Within GGA-PBE, Cs3FeF6 in Fm-3m is found to have a lowest optical phonon at the zone centre (negative if imaginary) of -60.22 cm⁻¹.

Cd4As2S in P3m1 was studied in SevenNet-0 (machine-learned potential), where its lowest optical phonon at the zone centre (negative if imaginary) equals 24.83 cm⁻¹.

TaSTe in F-43m was studied in r2SCAN meta-GGA, where its lowest optical phonon at the zone centre (negative if imaginary) equals 70.09 cm⁻¹.

Within GGA-PBE, ZnO in P42/mnm (-0.5% isotropic strain within the (001) plane) is found to have a lowest optical phonon at the zone centre (negative if imaginary) of 49.56 cm⁻¹.

Within PET-OMat-S (machine-learned potential), CuLuNBr in P3m1 (same cell size and shape as LuCuNI) is found to have a lowest optical phonon at the zone centre (negative if imaginary) of -61.02 cm⁻¹.

Within GGA-PBE, cubic TiSrO3 (+4.5% isotropic strain within the (001) plane) is found to have a lowest optical phonon at the zone centre (negative if imaginary) of -298.9 cm⁻¹.

InScYN3 in I4mm was studied in GGA-PBE, where its lowest optical phonon at the zone centre (negative if imaginary) equals 96.83 cm⁻¹.

Within EAM (force field), B2 AlNi in Pm-3m (+0.8% isotropic strain within the (111) plane) is found to have a lowest optical phonon at the zone centre (negative if imaginary) of 311.8 cm⁻¹.